First-principles data

crystal & theory & remark & E$_{a}$ (exchange mechanism, adatom with surface atom) [eV] \\
\hline
isolated W adatom on Cu(100) with 25% Al in the top layer & RPBE & not checked against measurements; the adatom is metastable, as it's lower once it enters or rearranges the surface; probably depends on the cell's size; functionals disagree on its spin; the added element's arrangement is assumed & 0.311 \\